formula; case; functional; remark; E_a,app (from the gas-phase reactant) [eV]
SiHCl3* dissociation to SiHCl2* + Cl* on the (112) face of Si-terminated tetragonal MoSi2 carrying 4.0 PF3 per nm²; surface cell area 1.24 nm²; RPBE//rev-vdW-DF2; "the layer has a lower arrangement that the search missed; the search may have missed a lower arrangement of the layer; any barrier to entering the layer is left out; only an estimate, as no saddle converged"; 1.76
the reaction HI* → H* + I* on Ru(0001) precovered with 1.9 (MeCp) per nm²; 1.59 nm² cell; optB88-vdW//rev-vdW-DF2; "the same calculation in rev-vdW-DF2 missed its lab check on clean surfaces' barriers; any barrier to entering the layer is left out"; -0.55
Mo(CH2CHCH2)4* → Mo(CH2CHCH2)3* + CH2CHCH2* on NH-precovered Mo(110) (9.1 NH/nm²); surface cell area 1.75 nm²; rev-vdW-DF2; "this method missed its lab check on clean surfaces' barriers; the layer has a lower arrangement that the search missed; any barrier to entering the layer is left out"; -0.78
the reaction CH3CH2I* → C2H5* + I* on Ir(111) precovered with 4.8 I per nm²; 1.03 nm² cell; optB88-vdW//rev-vdW-DF2; "the same calculation in rev-vdW-DF2 missed its lab check on clean surfaces' barriers; any barrier to entering the layer is left out; further bonds break past the saddle"; -0.32
cyclopentadienyl detachment step on Al–Ru-terminated RuAl(110) (Al(N(CH3)2)2(Cp)* → Al(N(CH3)2)2* + (Cp)*); -; RPBE//rev-vdW-DF2; -; -0.80
reaction chd* → cyclo[CH2CHCHCHCHCH]* + H* on Rh(111) precovered with 2.5 Me-amd per nm²; 1.57 nm² cell, Me-amd: N,N'-dimethylacetamidinate, chd: 1,3-cyclohexadiene; rev-vdW-DF2; "this method missed its lab check on clean surfaces' barriers; any barrier to entering the layer is left out"; -1.39
the reaction SiH3CH3* → SiH2CH3* + H* on Si-terminated C54-TiSi2(111) precovered with 17.6 Ti per nm²; 1.36 nm² cell; optB88-vdW//rev-vdW-DF2; "the same calculation in rev-vdW-DF2 missed its lab check on clean surfaces' barriers; the program warned about an electronic state"; -2.08
dissociation of adsorbed SiH2I2 into adsorbed SiHI2 and H on Co/Si-terminated CoSi(100) with 5.1 preadsorbed I atoms per nm²; surface cell area 1.17 nm²; optB88-vdW//rev-vdW-DF2; "the same calculation in rev-vdW-DF2 missed its lab check on clean surfaces' barriers; the layer rearranges into a higher form than its reference, and a lower one may exist; the search may have missed a lower arrangement of the layer; any barrier to entering the layer is left out"; 0.09